Formula & Symmetry & System & Theory & Remark & Result \\
\hline
AgHf₂ & #139 & V at infinite dilution & r²SCAN & it replaces Ag; with a chemical potential of -0.32 eV for the replaced atom & enthalpy of dissolution of the solute from its elemental form 0.49 eV \\
Al₂BiSb & #122 & Sb interstitial & r2SCAN+rVV10 with HSE06 band edges & further charges may be stable & no. of unpaired e⁻ (charge +3) 0.00; no. of unpaired e⁻ (charge +2) 1; no. of unpaired e⁻ (charge +1) 0.00; no. of unpaired e⁻ (charge 0) 1; no. of unpaired e⁻ (charge -1) 0.00 \\